Relaxed structures from a DFT study of aniline adsorbed on Si(100)-(2×1), with one Br on each dimer atom

They can include metastable forms and reference structures, such as a clean host or a free molecule. Learned potentials proposed many of the starting structures, and made any amorphous part.

A slab (Br8C6H23NSi56), relaxed in r2SCAN+rVV10 with the first 32 atoms held:
94
Lattice="10.8715 0 0 0 10.8715 0 0 0 32" pbc="T T F"
H 0.806 0.806 5.004
H 6.24 0.804 5
H 1.912 1.912 5.004
H 7.349 1.914 5
H 3.524 3.524 5.004
H 8.958 3.522 5
H 4.63 4.63 5.004
H 10.067 4.632 5
H 0.804 6.24 5
H 6.242 6.242 5.004
H 1.914 7.349 5
H 7.348 7.348 5.004
H 3.522 8.958 5
H 8.959 8.959 5.004
H 4.632 10.067 5
H 10.066 10.066 5.004
Si 0 0 5.927
Si 5.436 0 5.927
Si 2.718 2.718 5.927
Si 8.154 2.718 5.927
Si 0 5.436 5.927
Si 5.436 5.436 5.927
Si 2.718 8.154 5.927
Si 8.154 8.154 5.927
Si 4.077 1.359 7.286
Si 9.513 1.359 7.286
Si 1.359 4.077 7.286
Si 6.795 4.077 7.286
Si 4.077 6.795 7.286
Si 9.513 6.795 7.286
Si 1.359 9.513 7.286
Si 6.795 9.513 7.286
Si 8.132 0.022 8.641
Si 5.458 2.697 8.644
Si 10.849 2.74 8.641
Si 8.175 5.414 8.644
Si 2.696 5.459 8.641
Si 0.022 8.132 8.644
Si 5.415 8.175 8.642
Si 2.74 10.85 8.644
Si 1.356 1.36 9.921
Si 4.076 4.081 9.92
Si 6.795 6.797 9.922
Si 9.51 9.513 9.921
Si 6.797 1.358 10.077
Si 9.514 4.077 10.079
Si 1.36 6.793 10.078
Si 4.078 9.511 10.077
Si 10.867 0.001 11.242
Si 2.715 2.723 11.238
Si 5.434 5.44 11.244
Si 8.153 8.155 11.246
Si 8.157 2.717 11.475
Si 0.001 5.435 11.479
Si 2.72 8.15 11.475
Si 5.44 10.868 11.472
Si 9.577 1.292 12.732
Si 4.011 1.425 12.705
Si 1.426 4.011 12.731
Si 6.732 4.146 12.717
Si 4.144 6.731 12.734
Si 9.447 6.861 12.727
Si 6.861 9.445 12.731
Si 1.291 9.576 12.714
Si 2.222 0.497 13.916
Si 0.515 2.203 13.933
Si 4.938 3.215 13.916
Si 3.232 4.923 13.936
Si 7.647 5.94 13.934
Si 5.941 7.651 13.95
Si 10.37 8.659 13.933
Si 8.659 10.365 13.944
Br 5.471 2.643 15.995
Br 0.011 2.702 16.047
Br 8.17 5.406 16.028
Br 0.033 8.134 16.026
Br 5.445 8.183 16.048
Br 2.78 10.836 15.997
Br 8.133 10.86 16.045
Br 2.738 5.42 16.052
H 2.266 2.03 18.491
H 3.576 3.057 18.453
N 3.167 2.246 18.891
C 4.019 1.162 19.028
H 5.814 2.349 19.042
C 5.407 1.344 19.095
H 2.436 10.581 19.13
C 3.51 10.734 19.15
C 6.253 0.256 19.241
H 7.324 0.421 19.291
C 4.367 9.652 19.294
C 5.745 9.835 19.332
H 3.95 8.655 19.38
H 6.411 8.989 19.442

A slab (Br8C6H23NSi56), relaxed in r2SCAN+rVV10 with the first 32 atoms held:
94
Lattice="10.8715 0 0 0 10.8715 0 0 0 32" pbc="T T F"
H 0.806 0.806 5.004
H 6.24 0.804 5
H 1.912 1.912 5.004
H 7.349 1.914 5
H 3.524 3.524 5.004
H 8.958 3.522 5
H 4.63 4.63 5.004
H 10.067 4.632 5
H 0.804 6.24 5
H 6.242 6.242 5.004
H 1.914 7.349 5
H 7.348 7.348 5.004
H 3.522 8.958 5
H 8.959 8.959 5.004
H 4.632 10.067 5
H 10.066 10.066 5.004
Si 0 0 5.927
Si 5.436 0 5.927
Si 2.718 2.718 5.927
Si 8.154 2.718 5.927
Si 0 5.436 5.927
Si 5.436 5.436 5.927
Si 2.718 8.154 5.927
Si 8.154 8.154 5.927
Si 4.077 1.359 7.286
Si 9.513 1.359 7.286
Si 1.359 4.077 7.286
Si 6.795 4.077 7.286
Si 4.077 6.795 7.286
Si 9.513 6.795 7.286
Si 1.359 9.513 7.286
Si 6.795 9.513 7.286
Si 8.132 0.022 8.641
Si 5.457 2.696 8.644
Si 10.85 2.74 8.642
Si 8.176 5.415 8.643
Si 2.695 5.459 8.641
Si 0.022 8.132 8.644
Si 5.413 8.177 8.641
Si 2.74 10.85 8.644
Si 1.357 1.359 9.922
Si 4.073 4.078 9.92
Si 6.794 6.799 9.92
Si 9.513 9.515 9.921
Si 6.796 1.357 10.077
Si 9.515 4.077 10.077
Si 1.361 6.795 10.078
Si 4.077 9.511 10.079
Si -0.001 0.001 11.246
Si 2.714 2.72 11.243
Si 5.432 5.441 11.237
Si 8.152 8.159 11.242
Si 8.158 2.714 11.471
Si 0.004 5.435 11.474
Si 2.719 8.153 11.478
Si 5.438 10.868 11.475
Si 9.58 1.292 12.73
Si 4.01 1.423 12.716
Si 1.423 4.009 12.733
Si 6.728 4.143 12.704
Si 4.144 6.729 12.731
Si 9.451 6.865 12.714
Si 6.862 9.448 12.733
Si 1.293 9.578 12.727
Si 2.217 0.504 13.933
Si 0.505 2.21 13.947
Si 4.939 3.217 13.918
Si 3.23 4.923 13.933
Si 7.659 5.932 13.913
Si 5.952 7.639 13.936
Si 10.365 8.658 13.935
Si 8.658 10.369 13.948
Br 8.156 0.032 16.044
Br 5.5 2.696 16.003
Br 10.851 2.701 16.047
Br 2.721 5.425 16.044
Br 8.206 5.356 15.987
Br 0.016 8.129 16.03
Br 2.755 10.85 16.026
Br 5.458 8.135 16.052
H 5.116 4.958 18.443
H 6.432 5.978 18.491
N 6.001 5.157 18.886
C 6.844 4.068 19.035
H 5.248 2.628 19.106
C 6.323 2.772 19.142
C 8.232 4.239 19.132
H 8.648 5.241 19.087
C 7.168 1.682 19.294
C 9.067 3.143 19.289
H 6.742 0.688 19.367
C 8.547 1.854 19.36
H 10.138 3.3 19.362
H 9.204 1.001 19.476

A slab (Br8C6H23NSi56), relaxed in r2SCAN+rVV10 with the first 32 atoms held:
94
Lattice="10.8715 0 0 0 10.8715 0 0 0 32" pbc="T T F"
H 0.806 0.806 5.004
H 6.24 0.804 5
H 1.912 1.912 5.004
H 7.349 1.914 5
H 3.524 3.524 5.004
H 8.958 3.522 5
H 4.63 4.63 5.004
H 10.067 4.632 5
H 0.804 6.24 5
H 6.242 6.242 5.004
H 1.914 7.349 5
H 7.348 7.348 5.004
H 3.522 8.958 5
H 8.959 8.959 5.004
H 4.632 10.067 5
H 10.066 10.066 5.004
Si 0 0 5.927
Si 5.436 0 5.927
Si 2.718 2.718 5.927
Si 8.154 2.718 5.927
Si 0 5.436 5.927
Si 5.436 5.436 5.927
Si 2.718 8.154 5.927
Si 8.154 8.154 5.927
Si 4.077 1.359 7.286
Si 9.513 1.359 7.286
Si 1.359 4.077 7.286
Si 6.795 4.077 7.286
Si 4.077 6.795 7.286
Si 9.513 6.795 7.286
Si 1.359 9.513 7.286
Si 6.795 9.513 7.286
Si 8.132 0.023 8.643
Si 5.458 2.696 8.641
Si 10.85 2.74 8.644
Si 8.176 5.414 8.641
Si 2.696 5.458 8.643
Si 0.022 8.133 8.642
Si 5.414 8.176 8.644
Si 2.739 10.851 8.642
Si 1.359 1.359 9.922
Si 4.077 4.075 9.919
Si 6.798 6.795 9.92
Si 9.514 9.515 9.92
Si 6.795 1.361 10.078
Si 9.511 4.078 10.078
Si 1.357 6.795 10.076
Si 4.076 9.516 10.076
Si 0 0.001 11.244
Si 2.721 2.716 11.243
Si 5.439 5.433 11.238
Si 8.158 8.154 11.241
Si 5.434 0.005 11.474
Si 8.153 2.72 11.478
Si 10.868 5.438 11.474
Si 2.714 8.158 11.47
Si 9.58 1.295 12.725
Si 4.01 1.425 12.732
Si 1.42 4.009 12.717
Si 6.727 4.143 12.731
Si 4.144 6.732 12.706
Si 9.448 6.864 12.73
Si 6.862 9.449 12.714
Si 1.292 9.582 12.727
Si 2.217 0.501 13.946
Si 0.509 2.211 13.934
Si 4.921 3.232 13.939
Si 3.216 4.94 13.913
Si 7.642 5.95 13.931
Si 5.934 7.657 13.92
Si 10.365 8.665 13.94
Si 8.653 10.371 13.93
Br 8.117 0.031 16.021
Br 10.864 2.738 16.032
Br 8.154 5.445 16.041
Br 2.667 5.519 15.989
Br 0.015 8.178 16.044
Br 5.39 8.194 16.003
Br 2.724 10.838 16.04
Br 5.406 2.745 16.058
H 4.306 5.302 18.486
H 5.736 6.154 18.595
N 4.794 6.058 18.942
H 2.148 6.305 18.967
C 2.683 7.246 19.05
C 4.084 7.244 19.041
H 0.897 8.413 19.192
C 1.981 8.435 19.182
C 4.754 8.466 19.182
H 5.839 8.478 19.194
C 2.651 9.648 19.308
C 4.042 9.65 19.307
H 2.097 10.573 19.411
H 4.583 10.585 19.406

A slab (Br8C6H23NSi56), relaxed in r2SCAN+rVV10 with the first 32 atoms held:
94
Lattice="10.8715 0 0 0 10.8715 0 0 0 32" pbc="T T F"
H 0.806 0.806 5.004
H 6.24 0.804 5
H 1.912 1.912 5.004
H 7.349 1.914 5
H 3.524 3.524 5.004
H 8.958 3.522 5
H 4.63 4.63 5.004
H 10.067 4.632 5
H 0.804 6.24 5
H 6.242 6.242 5.004
H 1.914 7.349 5
H 7.348 7.348 5.004
H 3.522 8.958 5
H 8.959 8.959 5.004
H 4.632 10.067 5
H 10.066 10.066 5.004
Si 0 0 5.927
Si 5.436 0 5.927
Si 2.718 2.718 5.927
Si 8.154 2.718 5.927
Si 0 5.436 5.927
Si 5.436 5.436 5.927
Si 2.718 8.154 5.927
Si 8.154 8.154 5.927
Si 4.077 1.359 7.286
Si 9.513 1.359 7.286
Si 1.359 4.077 7.286
Si 6.795 4.077 7.286
Si 4.077 6.795 7.286
Si 9.513 6.795 7.286
Si 1.359 9.513 7.286
Si 6.795 9.513 7.286
Si 8.132 0.022 8.644
Si 5.458 2.696 8.641
Si 10.85 2.74 8.644
Si 8.176 5.415 8.641
Si 2.696 5.458 8.644
Si 0.021 8.133 8.641
Si 5.414 8.176 8.644
Si 2.74 10.849 8.641
Si 1.36 1.356 9.92
Si 4.08 4.076 9.921
Si 6.797 6.795 9.921
Si 9.513 9.511 9.922
Si 6.793 1.36 10.079
Si 9.51 4.078 10.077
Si 1.358 6.798 10.077
Si 4.076 9.515 10.078
Si 2.721 2.714 11.238
Si 5.441 5.435 11.242
Si 8.154 8.153 11.245
Si 0.002 10.868 11.244
Si 5.434 0.002 11.479
Si 8.15 2.72 11.475
Si 10.867 5.441 11.471
Si 2.716 8.159 11.475
Si 9.574 1.291 12.716
Si 4.01 1.426 12.732
Si 1.425 4.013 12.704
Si 6.73 4.145 12.732
Si 4.144 6.732 12.713
Si 9.446 6.863 12.73
Si 6.861 9.448 12.726
Si 1.291 9.578 12.735
Si 2.203 0.514 13.938
Si 0.497 2.222 13.914
Si 4.921 3.234 13.933
Si 3.214 4.94 13.916
Si 7.647 5.945 13.944
Si 5.935 7.651 13.932
Si 10.367 8.656 13.95
Si 8.66 10.367 13.934
Br 8.137 0.028 16.029
Br 5.425 2.734 16.046
Br 10.825 2.8 15.99
Br 2.659 5.474 15.996
Br 8.168 5.454 16.046
Br 10.863 8.124 16.047
Br 5.398 8.178 16.023
Br 2.691 0.022 16.056
H 1.722 2.452 18.465
H 3.098 3.389 18.513
N 2.18 3.237 18.902
H 10.4 3.318 19.014
C 1.402 4.377 19.027
C 0.005 4.291 19.077
H 3.081 5.717 19.143
C 10.106 5.436 19.22
C 1.999 5.638 19.155
H 9.026 5.345 19.26
C 10.702 6.689 19.322
C 1.218 6.776 19.295
H 10.095 7.579 19.433
H 1.703 7.742 19.386
